Computed values

crystal; symmetry; theory; net moment [μB/atom]
LiAuF4; C2/m; DFT-HSE06; 0.00
SiC3H9Cl; P2_1/m; r2SCAN+D4; 0.00